Computed values

With PBE+D3(BJ), we obtain for a sheet of Bi4S3Te3 (+2.4% biaxial strain in its plane) (remark: doubtful) a hole conductivity effective mass (directional harmonic mean) of 0.535 m_e.
Calculations on CaSrHf$_{2}$O$_{6}$ in Amm2 with r²SCAN yield a hole conductivity effective mass (directional harmonic mean) of 1.284 m_e.
With GGA-PBE, we obtain for YSc2AlN4 in Cccm a hole conductivity effective mass (directional harmonic mean) of 0.345 m_e and an energy difference ΔE with respect to the I4/mmm ordered configuration of 25.01 meV/atom.
Calculations on baddeleyite (ZrO$_{2}$) ((001) in-plane biaxial strain of +2.25%) with GGA-PBE (remark: doubtful) yield a hole conductivity effective mass (directional harmonic mean) of 2.396 m_e.
With SCAN, we obtain for TiBrCl in P4/nmm (remark: doubtful) a hole conductivity effective mass (directional harmonic mean) of 3.415 m_e.
Calculations on a 2D form of CdSeMoO$_{6}$ (biaxial in-plane strain ε = +3%) with GGA-PBEsol yield a hole conductivity effective mass (directional harmonic mean) of 2.292 m_e, an energy difference ΔE with respect to the unstrained lattice of 8.402 meV/atom and an average in-plane stress (tensile positive) of 3.552 N/m.
With GLLB-SC, we obtain for cubic Cs$_{2}$AgBiBr$_{6}$ (-2.25% uniaxial strain parallel to [111]) a hole conductivity effective mass (directional harmonic mean) of 0.395 m_e.
With GGA-PBEsol, we obtain for Ge3Hf3N8 in P-6 a hole conductivity effective mass (directional harmonic mean) of 1.278 m_e.
With GGA-PBEsol, we obtain for rock-salt CsF a hole conductivity effective mass (directional harmonic mean) of 1.819 m_e.
With vdW-DF-cx, we obtain for Cs3Cl2Br in Immm (-3.6% uniaxial strain along [100], other dimensions held) (remark: doubtful) a hole conductivity effective mass (directional harmonic mean) of 1.652 m_e.
With GLLB-SC, we obtain for MgCdSnGeO$_{6}$ in R3 a hole conductivity effective mass (directional harmonic mean) of 2.159 m_e.
With TPSS, we obtain for Ga$_{3}$Al$_{2}$PAs$_{4}$ in R3m a hole conductivity effective mass (directional harmonic mean) of 0.151 m_e.
With LDA, we obtain for α-TiNBr ((001) in-plane biaxial strain of -1.5%) (remark: doubtful) a hole conductivity effective mass (directional harmonic mean) of 0.287 m_e.
With AM05, we obtain for ScBi$_{2}$AlO$_{6}$ in R3 ((0001) in-plane biaxial strain of +1%) a hole conductivity effective mass (directional harmonic mean) of 1.899 m_e.
Calculations on cubic WO$_{3}$ ((110) in-plane biaxial strain of +1.5%) with GGA-PBEsol (remark: doubtful) yield a hole conductivity effective mass (directional harmonic mean) of 1.718 m_e.
Calculations on Ga$_{2}$B$_{2}$N$_{3}$P in Pmm2 with rev-vdW-DF2 yield a hole conductivity effective mass (directional harmonic mean) of 1.129 m_e.
With PW91, we obtain for In$_{2}$AlN$_{3}$ in Cmc2$_{1}$ a hole conductivity effective mass (directional harmonic mean) of 0.340 m_e.
With GGA-PBEsol, we obtain for LaKO$_{2}$ in P6$_{3}$/mmc (remark: doubtful) a hole conductivity effective mass (directional harmonic mean) of 1.436 m_e.
Calculations on cubic SrTiO$_{3}$ in Pm$\bar{3}$m (+3% strain along [111], no Poisson relaxation) with GGA-PBEsol yield a hole conductivity effective mass (directional harmonic mean) of 1.174 m_e, an energy difference ΔE with respect to the unstrained lattice of 10.39 meV/atom and a uniaxial tensile stress (negative in compression) of 9.322 GPa.
With PBEsol+D3(BJ), we obtain for KInSe$_{2}$ in I$\bar{4}$2d ((001) in-plane biaxial strain of -2%) a hole conductivity effective mass (directional harmonic mean) of 0.710 m_e.
With PBE+U, we obtain for PbHgS$_{2}$ in P3m1 a hole conductivity effective mass (directional harmonic mean) of 0.719 m_e.
With LDA, we obtain for HfSnO4 in Pmmm a hole conductivity effective mass (directional harmonic mean) of 1.675 m_e.
With r²SCAN, we obtain for MgZnCl$_{4}$ in Cmmm a hole conductivity effective mass (directional harmonic mean) of 1.573 m_e.
Calculations on a sheet of BiSb5Se3Te6 (+0.75% uniaxial strain along a shortest lattice vector) with GGA-PBEsol yield a hole conductivity effective mass (directional harmonic mean) of 0.399 m_e, an energy difference ΔE with respect to the unstrained lattice of 0.331 meV/atom and a σ$_{2D}$ (uniaxial, tensile positive) of 0.476 N/m.